Calculated properties

Q: What does PBEsol give for the calcium rhodium cobalt phosphide CaRhCoP2 (I-4m2)?
A: The stiffness matrix element C13 is 86.43 GPa, the stiffness matrix element C33 is 236.5 GPa, the stiffness matrix element C44 is 89.89 GPa, the largest local magnetic moment (spin contribution) is 0.440 Bohr magnetons, the VRH Poisson's ratio is 0.246 and the longitudinal acoustic velocity (polycrystalline average) is 6.236 km s⁻¹.

Q: What does PBEsol give for the yttrium platinum telluride Y2PtTe (R-3m)?
A: The stiffness matrix element C13 is 58.26 GPa, the stiffness matrix element C33 is 117.5 GPa, the stiffness matrix element C44 is 38.04 GPa, the VRH Poisson's ratio is 0.314, the longitudinal acoustic velocity (polycrystalline average) is 3.787 km s⁻¹ and the transverse acoustic velocity vT in polycrystalline form is 1.972 km s⁻¹.

Q: What does PBEsol give for PtPd3Ni4 (I4/mmm)?
A: The stiffness matrix element C13 is 188.1 GPa, the stiffness matrix element C33 is 275.9 GPa, the stiffness matrix element C44 is 128.2 GPa, the largest local magnetic moment (spin contribution) is 0.771 Bohr magnetons, the VRH Poisson's ratio is 0.322 and the longitudinal acoustic velocity (polycrystalline average) is 5.257 km s⁻¹.

Task: estimate the rVV10 result for the hafnium zirconium vanadium sulfide HfZrVS6 (P312).
Answer: stiffness matrix element C13 14.27 GPa, stiffness matrix element C33 45.88 GPa, stiffness matrix element C44 10.07 GPa, largest local magnetic moment (spin contribution) 1.055 Bohr magnetons and VRH Poisson's ratio 0.255

Task: estimate the PBEsol result for the strontium hafnium phosphide SrHfP2 (R3m).
Answer: stiffness matrix element C13 52.60 GPa, stiffness matrix element C33 168.9 GPa, stiffness matrix element C44 53.22 GPa, VRH Poisson's ratio 0.261, longitudinal acoustic velocity (polycrystalline average) 4.820 km s⁻¹ and transverse acoustic velocity vT in polycrystalline form 2.739 km s⁻¹

Q: What does rev-vdW-DF2 give for Sb1 Sc1 Se3 (R3m)?
A: The stiffness matrix element C13 is 17.81 GPa, the stiffness matrix element C33 is 51.48 GPa, the stiffness matrix element C44 is 18.94 GPa and the VRH Poisson's ratio is 0.243.

Q: What does PBEsol give for intermetallic Fe6GaAl (P4/mmm)?
A: The stiffness matrix element C13 is 172.1 GPa, the stiffness matrix element C33 is 206.5 GPa, the stiffness matrix element C44 is 139.1 GPa, the largest local magnetic moment (spin contribution) is 2.331 Bohr magnetons and the VRH Poisson's ratio is 0.347.

Q: What does PBEsol give for intermetallic MnCuIn2 (P4/mmm)?
A: The stiffness matrix element C13 is 84.53 GPa, the stiffness matrix element C33 is 113.8 GPa, the stiffness matrix element C44 is 48.64 GPa, the largest local magnetic moment (spin contribution) is 3.116 Bohr magnetons, the alloy formation enthalpy from the P4/mmm parent compounds MnIn and CuIn is -32.98 meV per atom and the VRH Poisson's ratio is 0.329.

Task: estimate the PBEsol result for Ni1 O6 Sr1 Te1 (P312).
Answer: stiffness matrix element C13 60.73 GPa, stiffness matrix element C33 127.8 GPa, stiffness matrix element C44 43.42 GPa, VRH Poisson's ratio 0.294, longitudinal acoustic velocity (polycrystalline average) 5.802 km s⁻¹ and transverse acoustic velocity vT in polycrystalline form 3.132 km s⁻¹

Task: estimate the PBEsol result for intermetallic Co3Pt5 (P4/mmm).
Answer: stiffness matrix element C13 197.6 GPa, stiffness matrix element C33 359.1 GPa, stiffness matrix element C44 133.0 GPa, largest local magnetic moment (spin contribution) 1.984 Bohr magnetons, VRH Poisson's ratio 0.303 and longitudinal acoustic velocity (polycrystalline average) 4.863 km s⁻¹

Q: What does PBEsol give for intermetallic Co2In3 (P-3m1)?
A: The stiffness matrix element C13 is 65.63 GPa, the stiffness matrix element C33 is 233.2 GPa, the stiffness matrix element C44 is 56.33 GPa, the largest local magnetic moment (spin contribution) is 0.385 Bohr magnetons, the VRH Poisson's ratio is 0.294 and the longitudinal acoustic velocity (polycrystalline average) is 4.597 km s⁻¹.

Task: estimate the PBEsol result for the calcium tantalum nitride CaTaN2 (R-3m).
Answer: stiffness matrix element C13 113.6 GPa, stiffness matrix element C33 401.5 GPa, stiffness matrix element C44 155.8 GPa, VRH Poisson's ratio 0.206, longitudinal acoustic velocity (polycrystalline average) 6.947 km s⁻¹ and transverse acoustic velocity vT in polycrystalline form 4.226 km s⁻¹

Q: What does PBEsol give for RuFe2Al3 (P4/mmm)?
A: The stiffness matrix element C13 is 155.2 GPa, the stiffness matrix element C33 is 297.9 GPa, the stiffness matrix element C44 is 141.2 GPa, the largest local magnetic moment (spin contribution) is 0.834 Bohr magnetons, the VRH Poisson's ratio is 0.261 and the longitudinal acoustic velocity (polycrystalline average) is 7.084 km s⁻¹.

Task: estimate the PBEsol result for Cd1 Na2 Se4 Si1 (I-4).
Answer: stiffness matrix element C13 26.20 GPa, stiffness matrix element C33 22.64 GPa, stiffness matrix element C44 13.64 GPa, VRH Poisson's ratio 0.386, longitudinal acoustic velocity (polycrystalline average) 3.012 km s⁻¹ and transverse acoustic velocity vT in polycrystalline form 1.297 km s⁻¹

Q: What does optB88-vdW give for Al1 B2 N2 P1 (I-4m2)?
A: The stiffness matrix element C13 is 125.5 GPa, the stiffness matrix element C33 is 391.6 GPa, the stiffness matrix element C44 is 189.4 GPa, the VRH Poisson's ratio is 0.187 and the hardness (Vickers, empirical estimate) is 24.82 GPa.

Q: What does PBEsol give for intermetallic Ru4FeGa5 (P4/mmm)?
A: The stiffness matrix element C13 is 169.6 GPa, the stiffness matrix element C33 is 311.2 GPa, the stiffness matrix element C44 is 121.0 GPa, the largest local magnetic moment (spin contribution) is 1.252 Bohr magnetons, the VRH Poisson's ratio is 0.298 and the longitudinal acoustic velocity (polycrystalline average) is 5.631 km s⁻¹.

Task: estimate the PBEsol result for intermetallic WIr2Ga (P4/mmm).
Answer: stiffness matrix element C13 212.3 GPa, stiffness matrix element C33 363.9 GPa, stiffness matrix element C44 126.7 GPa, VRH Poisson's ratio 0.301, longitudinal acoustic velocity (polycrystalline average) 4.990 km s⁻¹ and transverse acoustic velocity vT in polycrystalline form 2.662 km s⁻¹

Q: What does PBEsol give for intermetallic CoNiCu (P4/nmm)?
A: The stiffness matrix element C13 is 178.2 GPa, the stiffness matrix element C33 is 272.5 GPa, the stiffness matrix element C44 is 131.0 GPa, the largest local magnetic moment (spin contribution) is 1.657 Bohr magnetons, the VRH Poisson's ratio is 0.313 and the longitudinal acoustic velocity (polycrystalline average) is 5.925 km s⁻¹.

Task: estimate the PBEsol result for BaRhSbO6 (P312).
Answer: stiffness matrix element C13 54.59 GPa, stiffness matrix element C33 102.0 GPa, stiffness matrix element C44 32.99 GPa, largest local magnetic moment (spin contribution) 0.913 Bohr magnetons and VRH Poisson's ratio 0.328

Task: estimate the PBEsol result for PtPdAgB (R3m).
Answer: stiffness matrix element C13 148.4 GPa, stiffness matrix element C33 229.5 GPa, stiffness matrix element C44 51.28 GPa, VRH Poisson's ratio 0.397, longitudinal acoustic velocity (polycrystalline average) 3.955 km s⁻¹ and transverse acoustic velocity vT in polycrystalline form 1.637 km s⁻¹

Q: What does PBEsol give for the hafnium titanium chromium nitride Hf2TiCrN4 (I-4m2)?
A: The stiffness matrix element C13 is 121.5 GPa, the stiffness matrix element C33 is 566.2 GPa, the stiffness matrix element C44 is 127.3 GPa, the largest local magnetic moment (spin contribution) is 2.249 Bohr magnetons, the VRH Poisson's ratio is 0.255 and the longitudinal acoustic velocity (polycrystalline average) is 6.797 km s⁻¹.

Task: estimate the PBEsol result for the calcium cobalt manganese germanide CaCoMnGe2 (I-4m2).
Answer: stiffness matrix element C13 75.87 GPa, stiffness matrix element C33 161.8 GPa, stiffness matrix element C44 62.53 GPa, largest local magnetic moment (spin contribution) 2.394 Bohr magnetons, VRH Poisson's ratio 0.264 and longitudinal acoustic velocity (polycrystalline average) 5.327 km s⁻¹

Q: What does rVV10 give for SnZnSSe (P3m1)?
A: The stiffness matrix element C13 is 11.80 GPa, the stiffness matrix element C33 is 30.97 GPa, the stiffness matrix element C44 is 6.71 GPa and the VRH Poisson's ratio is 0.289.

Task: estimate the PBEsol result for Mn3Fe4Pd3Ni4 (P4mm).
Answer: stiffness matrix element C13 164.1 GPa, stiffness matrix element C33 258.1 GPa, stiffness matrix element C44 112.9 GPa, largest local magnetic moment (spin contribution) 3.670 Bohr magnetons and VRH Poisson's ratio 0.312